crystal & space group & functional & result \\
\hline
cesium sodium phosphide Cs$_3$Na$_3$P$_2$ & P3m1, trigonal & MACE-MPA-0 (machine-learned potential) & frequency of the lowest Γ-point optical mode (negative values denote imaginary frequencies) 19.41 cm-1 \\
La$_4$GeSi$_3$ & Pmm2, orthorhombic & DFT-r2SCAN & mean density of states in a window of roughly ±0.2 eV centred on E$_F$ 0.857 states/eV per atom \\